When orthorhombic Zn2Hg2SSeTe2 [#42] is calculated with PET-OMAD-S (machine-learned potential), the enthalpy of formation is -0.33 eV/atom.

We ran r2SCAN on rhombohedral Ti2AlN [#166] and found that its enthalpy of formation is -1.23 eV/atom.

We ran PET-OMAD-S+D3(BJ) (machine-learned potential) on orthorhombic ZnCd2HgSe4 [#25] and found that its enthalpy of formation is -0.41 eV/atom.

When Hg3Sb2Cl2 [P-1] is calculated with HSE06+D3(BJ), the enthalpy of formation is -0.32 eV/atom.